Simulation summary

Formula  Space group  Method  Shear modulus of elasticity [GPa]  Young's modulus [GPa]
tetragonal Al3Cu2Mn2Cr3Si8  P4/mmm  r²SCAN  144  345
tetragonal Ga5PtCo4  P4/mmm  r²SCAN  68  182
Mg3Ti3O2N4  P-3m1  r²SCAN  164  395
cubic ZnIrSc2  Fm-3m  GGA-PBEsol  48  129
hexagonal Al10As4S9  P6_3  r2SCAN+rVV10  30  72
triclinic ReTaO6  P1  r2SCAN+rVV10  29  63
monoclinic W2ZrO8  C2/m  r²SCAN  24  51
weberite Sr2Sb2O7  -  r²SCAN  89  222
Sr2PrY2As4Br  P63/mmc  r2SCAN+rVV10  35  87
Ba2Sr2AsPH2  P21  r2SCAN+rVV10  21  51
hexagonal SnInHf4C2  P-6m2  r²SCAN  100  243
triclinic KNa4Ca4As4O16F  P1  r²SCAN  35  90